Simulation summary

compound & system & functional & remark & d33 piezoelectric coefficient [pm/V] & d31 piezoelectric coefficient [pm/V] & d32 piezoelectric coefficient [pm/V] & d15 piezoelectric coefficient [pm/V] & d24 piezoelectric coefficient [pm/V] & piezoelectric strain coefficient d33,f of a laterally clamped film, along c [pm/V] \\
\hline
polar orthorhombic (Pca21) ZrO2 with Y on 3.12% of the cation sites and H on 1.56% of the anion sites & stress-free, one quasi-random Zr31YO63H cell, single domain, axis 1 the long one and 3 along the polarization as counted from fluorite & LDA & not checked against measurements & -3.5 & -0.4 & -2.9 & -1.7 & 8.8 & -4.68 \\
Mg,W-codoped polar orthorhombic HfO2 (Pca2₁) with 3.12% Mg and 3.12% W on the cation sites & fully relaxed, one Hf30MgWO64 special quasirandom structure (SQS), single-domain, x_1 along the long axis and x_3 along P, with P referenced to fluorite & LDA & not checked against measurements & -2.5 & -2.2 & -1.7 & -2.0 & 7.6 & -3.72 \\